Simulation summary

Crystal, System, Functional, Shortest nonbonded distance from adsorbate Cl to surface F [Å], Largest change in Si-Cl bond length on adsorption [Å]
"SiMe3Cl adsorbed on fluorinated rutile GeO2(110), with 5.6 terminal F and 5.6 bridging F per nm²", "coverage 0.93 per nm², intact", r2SCAN+rVV10, 3.09, 0.011